{"formula": "ordered Ni₄Ga₀.₅Al₀.₅", "sg": "#166", "xc": "r2SCAN meta-GGA", "formation energy [eV per atom]": -0.3}
{"formula": "Mg₇Ga₈SnSe₁₂S₈", "sg": "#2", "xc": "HSE06+D3", "formation energy [eV per atom]": -1.1}
{"formula": "Sc₇TiV₇O₂₈(CO₄)", "sg": "#42", "xc": "r2SCAN meta-GGA", "formation energy [eV per atom]": -3.0}
{"formula": "CuAlGeSiP4", "sg": "Pc", "xc": "r2SCAN meta-GGA", "formation energy [eV per atom]": -0.3}
{"formula": "ThHfO₄", "sg": "#13", "xc": "r2SCAN+rVV10", "formation energy [eV per atom]": -4.0}
{"formula": "Na2Ba2O3", "sg": "P63/mmc", "xc": "r2SCAN+rVV10", "formation energy [eV per atom]": -2.2}
{"formula": "Fe₇Rh₂Ga", "sg": "#123", "xc": "r2SCAN meta-GGA", "formation energy [eV per atom]": -0.2}
{"formula": "MgCd8TeS8", "sg": "P-31m", "xc": "r2SCAN meta-GGA", "formation energy [eV per atom]": -0.8}
{"formula": "Ti₃₃Ge₂Si₁₃", "sg": "#97", "xc": "r2SCAN meta-GGA", "formation energy [eV per atom]": -0.6}
{"formula": "Ca₁₆HgSn₁₅O₄₈", "sg": "#146", "xc": "B3LYP", "formation energy [eV per atom]": -2.3}
{"formula": "Ba2As7Br", "sg": "P21/m", "xc": "r2SCAN meta-GGA", "formation energy [eV per atom]": -0.9}
{"formula": "CsGaSb4Si2Se12", "sg": "Cc", "xc": "r2SCAN+rVV10", "formation energy [eV per atom]": -0.5}
{"formula": "La₆Pd₁₆In₇", "sg": "#225", "xc": "r2SCAN meta-GGA", "formation energy [eV per atom]": -0.8}
{"formula": "La₆AgSb₅", "sg": "#12", "xc": "r2SCAN meta-GGA", "formation energy [eV per atom]": -1.3}
{"formula": "Zr₅CTe₃", "sg": "#62", "xc": "GGA-PBEsol", "formation energy [eV per atom]": -0.8}
{"formula": "Ir₂Ga", "sg": "#55", "xc": "r2SCAN meta-GGA", "formation energy [eV per atom]": -0.3}